Simulation summary

1. silicon-I, (Sn(Si) + Pt(Si)) complex, net spin 0 μB at charge 0 and 1 μB at charge -1: HISS (remark: the spin is unsure; such values missed their lab check) E_em^vert (e⁻ capture, initial q = 0) 0.15 eV, vertical optical ionization energy, electron to the conduction band, initial charge state -1 0.41 eV, vertical emission energy for radiative capture of a hole by the defect in charge state -1 1.01 eV, vertical absorption energy for exciting a valence band electron to the defect at charge 0 1.27 eV
2. beta-silicon nitride, (V(N) + Si(N)) complex, on the N site with 3 Si neighbours at a mean 1.73 Å and the N site with 3 Si neighbours at a mean 1.74 Å, net spin 1 μB at charge +1 and 0 μB at charge 0, in a metastable form at charge 0: HISS (remark: such values missed their lab check) E_em^vert (e⁻ capture, initial q = +1) 3.04 eV, vertical optical ionization energy, electron to the conduction band, initial charge state 0 5.08 eV, vertical emission energy for radiative capture of a hole by the defect in charge state 0 1.55 eV, vertical absorption energy for exciting a valence band electron to the defect at charge +1 3.59 eV
3. corundum (alumina), Fe(Al) defect, net spin 5 μB at charge 0 and 4 μB at charge -1: HSE06 hybrid DFT (remark: such energies were too low in their lab check) E_em^vert (e⁻ capture, initial q = 0) 2.77 eV, vertical optical ionization energy, electron to the conduction band, initial charge state -1 5.02 eV, vertical emission energy for radiative capture of a hole by the defect in charge state -1 3.09 eV, vertical absorption energy for exciting a valence band electron to the defect at charge 0 5.34 eV
4. monoclinic hafnium oxide, Mo(Hf) defect, net spin 2 μB at charge -2 and 1 μB at charge -3: DD-r2SCAN (remark: one charge is never the lowest (negative U); the host also self-traps holes; such values missed their lab check) vertical emission energy for radiative capture of a hole by the defect in charge state -3 4.82 eV
5. bixbyite indium oxide (Ia-3, no. 206), (V(O) + V(O)) complex, net spin 1 μB at charge +3 and 0 μB at charge +2, in a metastable form at charge +3: r2SCAN meta-GGA (remark: one charge is never the lowest (negative U); the pair isn't bound at some charges; such energies were too low in their lab check) E_em^vert (e⁻ capture, initial q = +3) 0.60 eV
6. α-quartz silica, Ga(Si) defect, net spin 2 μB at charge +1 and 1 μB at charge 0, in a metastable form at charge 0: HISS (remark: such values missed their lab check) E_em^vert (e⁻ capture, initial q = +1) 6.61 eV, vertical absorption energy for exciting a valence band electron to the defect at charge +1 2.36 eV
7. hexagonal gallium nitride, (V(N) + Sc(Ga)) complex, net spin 1 μB at charge +2 and 0 μB at charge +1: DD-r2SCAN (remark: such values missed their lab check) E_em^vert (e⁻ capture, initial q = +2) 2.13 eV, vertical absorption energy for exciting a valence band electron to the defect at charge +2 1.56 eV
8. beta-silicon carbide, Ni(Si) defect, net spin 0 μB at charge +2 and 1 μB at charge +1: HISS (remark: such values missed their lab check) E_em^vert (e⁻ capture, initial q = +2) 2.34 eV, vertical absorption energy for exciting a valence band electron to the defect at charge +2 0.41 eV
9. monoclinic gallium oxide, C(i) defect, net spin 1 μB at charge -1 and 0 μB at charge -2: DD-r2SCAN (remark: the host also self-traps holes; such values missed their lab check) vertical emission energy for radiative capture of a hole by the defect in charge state -2 3.28 eV
10. cubic diamond (carbon), Be(C) defect, net spin 3 μB at charge +1 and 2 μB at charge 0: DD-r2SCAN (remark: the spin is unsure; such values missed their lab check) E_em^vert (e⁻ capture, initial q = +1) 5.06 eV, vertical absorption energy for exciting a valence band electron to the defect at charge +1 0.52 eV
11. zinc blende SiGe, (V(Ge) + Sb(Si)) complex, an ordered alloy, net spin 0 μB at charge -1 and 1 μB at charge -2: HISS (remark: it has rearranged away from the named sites; the same atoms are lower as another defect; a lower electronic state was found; such values missed their lab check) E_em^vert (e⁻ capture, initial q = -1) 0.27 eV, vertical optical ionization energy, electron to the conduction band, initial charge state -2 0.67 eV, vertical emission energy for radiative capture of a hole by the defect in charge state -2 0.68 eV, vertical absorption energy for exciting a valence band electron to the defect at charge -1 1.08 eV
12. monoclinic IGZO (P2/m, no. 10), V(Zn) defect, with its cations ordered, net spin 0 μB at charge 0 and 1 μB at charge -1, in a metastable form at charge 0: HSE06 hybrid DFT (remark: one charge is never the lowest (negative U); may be a broken-symmetry spin state; such energies were too low in their lab check) E_em^vert (e⁻ capture, initial q = 0) 1.33 eV, vertical absorption energy for exciting a valence band electron to the defect at charge 0 1.69 eV
13. hexagonal La2O3 (P-3m1), Mn on La's site, net spin 2 μB at charge +4 and 1 μB at charge +3: HISS (remark: the spin is unsure; may be a broken-symmetry spin state; such values missed their lab check) E_em^vert (e⁻ capture, initial q = +4) 3.70 eV
14. ZB gallium arsenide, Pt(Ga) defect, net spin 2 μB at charge +1 and 3 μB at charge 0: HISS (remark: the spin is unsure; such values missed their lab check) E_em^vert (e⁻ capture, initial q = +1) 1.39 eV, vertical optical ionization energy, electron to the conduction band, initial charge state 0 1.63 eV, vertical emission energy for radiative capture of a hole by the defect in charge state 0 0.09 eV, vertical absorption energy for exciting a valence band electron to the defect at charge +1 0.32 eV
15. diamond-cubic germanium, Cu(Ge) defect, net spin 1 μB at charge 0 and 2 μB at charge -1: HSE06 hybrid DFT (remark: the spin is unsure; such energies were too low in their lab check) E_em^vert (e⁻ capture, initial q = 0) 0.60 eV, vertical optical ionization energy, electron to the conduction band, initial charge state -1 0.68 eV, vertical emission energy for radiative capture of a hole by the defect in charge state -1 0.11 eV, vertical absorption energy for exciting a valence band electron to the defect at charge 0 0.19 eV
16. rock salt magnesium oxide, P(O) defect, net spin 2 μB at charge +1 and 1 μB at charge 0: HSE06 hybrid DFT (remark: such energies were too low in their lab check) E_em^vert (e⁻ capture, initial q = +1) 3.30 eV, vertical optical ionization energy, electron to the conduction band, initial charge state 0 5.41 eV, vertical emission energy for radiative capture of a hole by the defect in charge state 0 1.13 eV, vertical absorption energy for exciting a valence band electron to the defect at charge +1 3.24 eV
17. wurtzite AlN (P63mc), Si on N's site, net spin 0 μB at charge +5 and 1 μB at charge +4, in a metastable form at charge +4: HISS (remark: the same atoms are lower as another defect; it has rearranged away from the named sites; one charge is never the lowest (negative U); an unsure charge correction; such values missed their lab check) E_em^vert (e⁻ capture, initial q = +5) 2.50 eV, vertical optical ionization energy, electron to the conduction band, initial charge state +4 6.40 eV, vertical emission energy for radiative capture of a hole by the defect in charge state +4 0.22 eV, vertical absorption energy for exciting a valence band electron to the defect at charge +5 4.12 eV
18. CuAu-I ordered InGaAs2, Ir(Ga) defect, net spin 1 μB at charge +1 and 2 μB at charge 0: HISS (remark: the spin is unsure; such values missed their lab check) E_em^vert (e⁻ capture, initial q = +1) 0.37 eV, vertical optical ionization energy, electron to the conduction band, initial charge state 0 0.73 eV, vertical emission energy for radiative capture of a hole by the defect in charge state 0 0.21 eV, vertical absorption energy for exciting a valence band electron to the defect at charge +1 0.57 eV